Calculated properties

compound & symmetry & system & method & work function [eV] \\
\hline
tetragonal Lu1 Si1 Ti1(101) slab & P4/nmm, No. 129 & top layer Ti, then 2 Si & DFT (r2SCAN) & 3.60 \\
hexagonal Co1 Ga1 Hf1(10$\bar{1}$0) slab & P$\bar{6}$2m, No. 189 & top layer Co1 Ga1 Hf1, then Ga & DFT (r2SCAN) & 4.42 \\
rhombohedral Al9 Sr5(10$\bar{1}$1) slab & R$\bar{3}$m, No. 166 & top layer a half-occupied layer of Sr, then Sr and Al & DFT (r2SCAN) & 2.57 \\
tetragonal Ge1 Pd2 Si1 Y1(101) slab & I4mm, No. 107 & top layer Pd, then Si & DFT (r2SCAN) & 4.89 \\
YNi4In & F-43m & (111) surface, ending in 3 Ni over Y & DFT (r2SCAN) & 4.82 \\
hexagonal Eu1 Ge1 Zn1(0001) slab & P6$_3$/mmc, No. 194 & top layer a half-occupied layer of Eu, then ZnGe & DFT (r2SCAN) & 1.97 \\
Y3CuAl3 & C2/m & (010) surface, ending in Y3CuAl3 over Y3CuAl3 & DFT (r2SCAN) & 3.61 \\
cubic As1 Mn1 Pd2(100) slab & Fm$\bar{3}$m, No. 225 & top layer MnAs, then 2 Pd & DFT (r2SCAN) & 3.62 \\
orthorhombic B1 Co1 Fe1(001) slab & Fmmm, No. 69 & top layer Co, then 2 B & DFT (r2SCAN) & 4.49 \\
D03 Fe3Co & Fm-3m & (100) surface, ending in FeCo over 2 Fe & DFT (r2SCAN) & 3.68 \\
A15 Nb$_3$Al(111) slab & Pm$\bar{3}$n, No. 223 & top layer a half-occupied layer of Al, then 3 Nb & DFT (r2SCAN) & 3.85 \\
Y2Pd2In & P4/mbm & (100) surface, ending in Pd over Y & DFT (r2SCAN) & 3.68 \\